First-principles data

[ωB97X-D3(BJ)] gaseous Mo(O2CH)3⁺, triplet, cation of: tris(formato)molybdenum: length of the shortest bond between central Mo and ligand O = 1.993 Å, center-to-ligand d_max(Mo–O) = 2.117 Å, θ_min(O–Mo–O) = 63 deg, largest ∠O–Mo–O = 171 deg
[ωB97X-D3(BJ)] gaseous MoO2Cl(OH)⁺, doublet, cation of: chloro(hydroxo)dioxomolybdenum: length of the shortest bond between central Mo and ligand O = 1.636 Å, center-to-ligand d_max(Mo–O) = 1.819 Å, distance between Mo and Cl = 2.175 Å, minimum bond angle θ(Cl–Mo–O) = 110 deg, maximum Cl–Mo–O valence angle = 112 deg, θ_min(O–Mo–O) = 101 deg